According to r2SCAN molecular dynamics, the recoil ejection of HCl from the surface of rearranged form of amorphous SiO2 with OH, then modified (added HCl: 0.7 per nm²) (kick along the outward normal to the group HCl as a whole, which has no covalent bonds to the surface and whose Cl lies 0.22 Å below the highest atom, 1.45 nm² cell at 0 K, one trajectory after a recoil of 0.5007 eV) (remark: a learned potential made the glass) has a height gain of the HCl after 31.3 fs of 0.51 angstrom, a height gain of the HCl after 64.3 fs of 1.01 angstrom, a height gain of the HCl after 100.3 fs of 1.51 angstrom, a height gain of the HCl after 142.3 fs of 2.02 angstrom and a height gain of the HCl after 191.8 fs of 2.51 angstrom.